{"compound": "α-Al2O3", "space_group": "R-3c", "system": "Mo on Al's site, charge +2, spin 1/2, about C1 symmetry, nucleus: Mo with 6 O at 1.81 to 2.02 Å, part of the defect and with the most spin", "method": "HSE06", "remark": "not checked against measurements", "C_Q(⁹⁵Mo) [MHz]": -6.96, "asymmetry of the EFG tensor": 0.22}
{"compound": "bixbyite indium oxide", "space_group": "Ia3̄, No. 206", "system": "Si(In)-Mo(In), charge +2, spin 1, on the In site with 6 O at a mean 2.19 Å and the In site with 6 O at a mean 2.19 Å, about C1 symmetry, nucleus: Mo with 6 O at 1.92 to 2.27 Å, part of the defect and with the most spin", "method": "PBEsol on HSE06 geometries", "remark": "not checked against measurements", "C_Q(⁹⁵Mo) [MHz]": 4.39}